| Compound | Symmetry | Case | Functional | Remark | Surface energy [J/m²] |
|---|---|---|---|---|---|
| (010)-oriented orthorhombic NaNiO2 surface | Pmmn | 11.3-Å-thick slab | r2SCAN+rVV10 | doubtful: a missing or small moment may come from starting with too little spin, or none | 0.42 |
| SrCa2Au3 | P4/mmm | (101) surface, 3.4 Å film | r2SCAN+SOC | - | 0.87 |
| (11-20)-oriented trigonal Ti2AgCu3 surface | P3m1 | 8.1-Å-thick slab | vdW-DF2 | doubtful: it includes the strain energy of another functional's geometry | 0.84 |
| (101)-oriented tetragonal Ta4MnSi surface | P4/mcc | 7.8-Å-thick slab | r2SCAN meta-GGA | - | 2.69 |
| (001)-oriented orthorhombic SrNiO3 surface | Pnma | 10.7-Å-thick slab | DFT (PBEsol) | - | 0.83 |
| (0001)-oriented hexagonal WPt3 surface | P6_3/mmc | 9.2-Å-thick slab | PET-MAD-S 1.6 (machine-learned potential) | - | 1.89 |
| (10-10)-oriented trigonal Sc3AgIn2 surface | P-3m1 | 8.5-Å-thick slab | r2SCAN meta-GGA | - | 1.21 |
| Fe4ZnGa | C2/m | (110) surface, 14.0 Å film | HISS | doubtful: it includes the strain energy of another functional's geometry | 1.49 |
| SnS | P4/nmm | (100) surface, 10.4 Å film | HISS | doubtful: it includes the strain energy of another functional's geometry | 0.13 |
| beta-BiFeO3 | Pnma | (100) surface, 11.1 Å film | DFT (PBEsol) | not the ground state; doubtful | 0.65 |
| WFe5Al4 | P4/mmm | (110) surface, 8.1 Å film | DFT (PBEsol) | - | 2.42 |
| Zr3RhGa5 | P-62m | (10-10) surface, 5.7 Å film | r2SCAN meta-GGA | - | 1.67 |
| (001)-oriented monoclinic Pt2AuZn6 surface | C2/m | 15.7-Å-thick slab | HSE06 hybrid DFT | doubtful: it includes the strain energy of another functional's geometry | 1.06 |
| (110)-oriented tetragonal Hf2MnIr surface | P4/mmm | 6.7-Å-thick slab | PET-OMat-S (machine-learned potential) | - | 2.07 |
| (100)-oriented monoclinic Sr2ZnPAs surface | P2_1/m | 14.1-Å-thick slab | PET-MAD-S 1.6 (machine-learned potential) | - | 0.43 |
| (100)-oriented tetragonal SrZnRhSn2 surface | P4/nmm | 9.1-Å-thick slab | DFT (PBEsol) | - | 0.93 |
| (110)-oriented tetragonal CrGeO4 surface | I4_1md | 8.8-Å-thick slab | HSE06 hybrid DFT | doubtful: it includes the strain energy of another functional's geometry | 1.25 |
| Al2SiTe | I-42d | (110) surface, 10.5 Å film | HSE06 hybrid DFT | - | 0.71 |
| (001)-oriented orthorhombic UTcC2 surface | Pnma | 5.5-Å-thick slab | SevenNet-0 (machine-learned potential) | - | 2.19 |
| KGdTe2 | R-3m | (10-10) surface, 7.7 Å film | SevenNet-0+D3(BJ) (machine-learned potential) | - | 0.76 |
| (010)-oriented monoclinic W4Mo2C3 surface | Cm | 18.0-Å-thick slab | DFT (PBEsol) | - | 3.49 |
| (010)-oriented orthorhombic Y6PdCu5 surface | Cmmm | 21.8-Å-thick slab | r2SCAN+SOC | doubtful: it includes the strain energy of another functional's geometry | 1.17 |
| gersdorffite-Pca21 (NiAsS) | - | (100) slab, 8.4-Å-thick slab | SevenNet-0 (machine-learned potential) | - | 0.30 |
| Nb4SnSe8 | F-43m | (001) surface, 15.8 Å film | DFT (PBEsol) | - | 0.32 |